Simulation summary

formula & space group & system & method & bulk modulus B$_0$ [GPa] \\
\hline
GdCu2Ge2 & I4/mmm & - & PET-OMat-S (machine-learned potential) & 96 \\
TaCo$_2$Al$_5$ & I4/mmm & P = 6 GPa & r²SCAN & 186 \\
RhSBr & P3m1 & - & LDA & 41 \\
MgCoIrSn & F-43m & - & r²SCAN & 140 \\
CoNiCu$_3$ & Imm2 & - & SevenNet-l3i5 (machine-learned potential) & 199 \\
Hf$_3$TiBi$_2$As$_2$ & P3m1 & - & PBEsol & 112 \\
Ta$_8$Ru$_3$Mg & P4/mmm & - & r²SCAN & 194 \\
ScTaMoIr & F-43m & - & PBEsol & 215 \\
Mg$_3$Pt$_2$In$_2$ & R$\bar{3}$m & keeping the Mg$_3$Ni$_2$In$_2$ lattice & HSE06 & 132 \\
Zr$_6$PdSe$_2$ & P$\bar{6}$2m & - & PBEsol & 132 \\
BaMgO$_2$ & P4/mmm & - & r²SCAN & 93 \\
TlPb$_2$F$_5$ & I4/mmm & - & rev-vdW-DF2 & 31 \\
Sc$_3$Ni$_4$Zn$_2$ & C2/m & keeping the Sc$_3$Pd$_4$Zn$_2$ lattice & r²SCAN & 53 \\
Cd$_2$Hg$_2$ZnSe$_5$ & I$\bar{4}$m2 & - & PBEsol & 54 \\
KCuZnO2 & C2/m & - & MACE-MPA-0 (machine-learned potential) & 49 \\
K$_2$ScH$_5$ & P4/mmm & - & r²SCAN & 16 \\
NbPt$_2$ & Fd$\bar{3}$m & - & r²SCAN & 259 \\
B$_2$PN & I$\bar{4}$2d & - & r²SCAN & 243 \\
ScRuC$_2$ & P4/nmm & - & HSE06 & 217 \\
CaZn & Pm$\bar{3}$m & - & PBEsol & 37 \\
Be$_4$FeGe & F$\bar{4}$3m & keeping the Be$_4$FeSi lattice & PBEsol & 204 \\
YbLa$_2$O$_4$I & P4/mmm & - & r²SCAN & 56 \\
Ta$_5$Se$_4$ & I4/m & - & PET-OMAD-S (machine-learned potential) & 142 \\
Pd8Ag3 & C2/m & - & SevenNet-0 (machine-learned potential) & 130 \\